Calculated properties

Formula; Symmetry; System; Theory; Result
CdPbSSe; #187; fixed MgPbSSe cell; DFT-HSE06; calculated band gap 0.95 eV
La2CuPtAu2Ge4; #21; -; TM; density of states within about 0.4 eV of the Fermi level 0.345 states/eV per atom
ZnAg; #166; -; DFT-PBEsol; "resistivity times mean free path, ρλ (in the basal plane) 8.646 10⁻¹⁶ Ω m²; resistivity times mean free path, ρλ (along c) 8.117 10⁻¹⁶ Ω m²"
NbSiSe; #129; -; r2SCAN+D3(BJ); density of states within about 0.4 eV of the Fermi level 0.413 states/eV per atom